Computed values

WNiP [P-62m]; rSCAN; electronic DOS in a window of about ±0.2 eV centered on the Fermi energy: 0.674 states/eV per atom
RuVCoGa [F-43m, no. 216], fixed RuFeCoGa cell; r2SCAN-L; electronic DOS in a window of about ±0.2 eV centered on the Fermi energy: 0.714 states/eV per atom; mean Fermi speed: 2.078 10⁵ m/s; spin polarization P close to the Fermi level: 93.47 %; largest local spin magnetic moment μ_spin: 0.889 Bohr magnetons
LiMgPtSb [F-43m, no. 216]; DFT-r2SCAN; electronic DOS in a window of about ±0.2 eV centered on the Fermi energy: 0.089 states/eV per atom; Voigt–Reuss–Hill shear modulus: 33.63 GPa; VRH-averaged elastic modulus E: 90.16 GPa; elastic stiffness constant C11: 112.7 GPa; elastic stiffness constant C12: 84.81 GPa; elastic stiffness constant C44: 59.83 GPa
Zr2TiSe3Te3 [P3m1, no. 156]; HSE03; electronic DOS in a window of about ±0.2 eV centered on the Fermi energy: 0.192 states/eV per atom
Hf5C4Se [R-3m, no. 166]; OFR2; electronic DOS in a window of about ±0.2 eV centered on the Fermi energy: 0.410 states/eV per atom
full-Heusler MnCo2Al; DFT (LDA); electronic DOS in a window of about ±0.2 eV centered on the Fermi energy: 0.531 states/eV per atom; mean Fermi speed: 1.486 10⁵ m/s; spin polarization P close to the Fermi level: 88.57 %; largest local spin magnetic moment μ_spin: 2.467 Bohr magnetons; MCA energy (positive for easy-axis anisotropy): 0.000 meV/atom; MAE per unit volume (positive for easy-axis anisotropy): 0.000 MJ/m³
Mn2Al [I4/mmm, no. 139], biaxial ε_∥ = -1%, (110) plane; WC; electronic DOS in a window of about ±0.2 eV centered on the Fermi energy: 0.929 states/eV per atom; mean Fermi speed: 2.183 10⁵ m/s
TaPt2S2Se4 [P3m1], +1% uniaxial strain along [11-20]; MS-B86bl; electronic DOS in a window of about ±0.2 eV centered on the Fermi energy: 0.253 states/eV per atom
MnCo2Ga3 [P4/mmm, no. 123], fixed MnCo2Al3 cell; MS-B86bl; electronic DOS in a window of about ±0.2 eV centered on the Fermi energy: 0.422 states/eV per atom; spin polarization P close to the Fermi level: 14.78 %; largest local spin magnetic moment μ_spin: 2.311 Bohr magnetons
Ta3Ti3Ir2 [R32, no. 155]; OFR2; electronic DOS in a window of about ±0.2 eV centered on the Fermi energy: 0.726 states/eV per atom
NbW4Mo2 [Cm, no. 8]; DFT-PBEsol; electronic DOS in a window of about ±0.2 eV centered on the Fermi energy: 0.425 states/eV per atom
FeCo6Ni2 [Immm, no. 71]; DFT-PBEsol (remark: doubtful: two programs disagree under PBEsol); electronic DOS in a window of about ±0.2 eV centered on the Fermi energy: 1.133 states/eV per atom; spin polarization P close to the Fermi level: -70.43 %
BaSbO3 [Pm-3m], at 2 GPa; WC; electronic DOS in a window of about ±0.2 eV centered on the Fermi energy: 0.145 states/eV per atom
Ti4FeZn [P4/mmm, no. 123]; DFT-PBEsol; electronic DOS in a window of about ±0.2 eV centered on the Fermi energy: 0.683 states/eV per atom
Fe7Pd [I4/mmm, no. 139]; HSE12s; electronic DOS in a window of about ±0.2 eV centered on the Fermi energy: 0.313 states/eV per atom; spin polarization P close to the Fermi level: -26.55 %; largest local spin magnetic moment μ_spin: 3.381 Bohr magnetons
Hf5Hg4Al [P4/mmm, no. 123]; DFT-PBEsol; electronic DOS in a window of about ±0.2 eV centered on the Fermi energy: 0.825 states/eV per atom